Calculated properties

At the harmonic transition-state theory on optB88-vdW//rev-vdW-DF2 level, the reaction [CH3][N]1[Si]2[N]([CH3])[C]12[CH3]* → cyclo[C(CH3)N(CH3)SiN(CH3)]* on Ru(10-11) (remark: the same calculation in rev-vdW-DF2 missed its lab check on barriers; the barrier may be far too high, as the path may not begin at the reactant's lowest pose; further bonds break past the saddle) shows a log10 of the backward rate constant in s⁻¹ (300 °C) of 8.5.

At the harmonic transition-state theory on optB88-vdW//rev-vdW-DF2 level, the reaction NH2* → NH* + H* on Mo(110) precovered with 7.1 NH per nm² (1.12 nm² cell) (remark: the same calculation in rev-vdW-DF2 missed its lab check on clean surfaces' barriers; the layer rearranges into a higher form than its reference, and a lower one may exist; the layer has a lower arrangement that the search missed; the barrier may be too high, as the path starts above the reactants' lowest state; the layer rearranges into a lower form than its reference; the search may have missed a lower arrangement of the layer) shows a log10 of the backward rate constant in s⁻¹ (300 °C, per site at unit coverages) of 2.9.

At the harmonic transition-state theory on optB88-vdW//rev-vdW-DF2 level, H₂(ads) → 2 H(ads) on Rh(111) with 7.9 preadsorbed H atoms per nm² (in-plane cell area 1.01 nm²) (remark: the same calculation in rev-vdW-DF2 missed its lab check on clean surfaces' barriers) shows a log10 of the backward rate constant in s⁻¹ (300 °C, per site at unit coverages) of 9.2 and a log10 of the reaction probability per collision from the gas (300 °C, if the layer doesn't block it) of 0.0.

According to harmonic transition-state theory on rev-vdW-DF2, the reaction TiCpCl2* → TiCl2* + (Cp)* on Si-terminated C49-TiSi2(021) (axes a < c < b) (remark: this method missed its lab check on barriers; a much lower path may exist; DFT didn't follow the whole path) has a log10 of the backward rate constant in s⁻¹ (300 °C, per site at unit coverages) of 7.6.

According to harmonic transition-state theory on r2SCAN+rVV10//rev-vdW-DF2, the elementary step CHNH* + * → CH* + NH* on tetragonal MoSi₂(112) with Si termination (remark: the same calculation in rev-vdW-DF2 missed its lab check on barriers; the surface itself rearranges) has a log10 of the backward rate constant in s⁻¹ (300 °C, per site at unit coverages) of -5.4.

At the harmonic transition-state theory on rev-vdW-DF2 level, the elementary step CCHCC* → CHC* + C2* on CoAl(110) with mixed Al/Co termination (remark: this method missed its lab check on barriers; the program warned about an electronic state) shows a log10 of the backward rate constant in s⁻¹ (300 °C, per site at unit coverages) of 6.3.

At the harmonic transition-state theory on r2SCAN+rVV10//rev-vdW-DF2 level, Mo(NH₃)I* → MoI* + NH₃* on the Mo/N-terminated β-Mo₂N(001) surface (remark: the same calculation in rev-vdW-DF2 missed its lab check on barriers; the program warned about an electronic state) shows a log10 of the backward rate constant in s⁻¹ (300 °C, per site at unit coverages) of 7.2.

According to harmonic transition-state theory on RPBE//rev-vdW-DF2, the reaction AlH2(hfac)* → AlH2* + hfac* on Al-terminated θ-CuAl2(001) (hfac: hexafluoroacetylacetonate) (remark: the surface itself rearranges; DFT didn't follow the whole path) has a log10 of the backward rate constant in s⁻¹ (300 °C, per site at unit coverages) of 4.6.

According to harmonic transition-state theory on rev-vdW-DF2, *SiH₂Cl₂ → *SiH₂Cl + *Cl over Ir(111) (remark: this method missed its lab check on barriers; it probably has a faster way to split; only an estimate, as no saddle converged; a reactant or product has no intact minimum) has a log10 of the backward rate constant in s⁻¹ (300 °C, per site at unit coverages) of 0.4.

At the harmonic transition-state theory on RPBE//rev-vdW-DF2 level, the reaction Si2Cl6* → 2 SiCl3* on Ni-terminated δ-Ni2Si(100) (axes b < a < c) (remark: only an estimate, as no saddle converged) shows a log10 of the backward rate constant in s⁻¹ (300 °C, per site at unit coverages) of -8.6 and a log10 of the reaction probability per collision from the gas (300 °C) of -12.3.